DFT results

α-alumina in R-3c, defect pair of substitutional N on the O site and an O monovacancy (NO–VO), charge 0, spin 1/2, about C1 symmetry, nucleus: Al with 5 O at 1.85 to 1.94 Å, with the most spin
functional: DFT-HSE06
remark: the isotropic part lacks core polarization
principal ²⁷Al hyperfine coupling of smallest magnitude: 194 MHz
aluminum-27 A-tensor principal value ranked second by magnitude: 195 MHz
principal ²⁷Al hyperfine coupling of largest magnitude: 243 MHz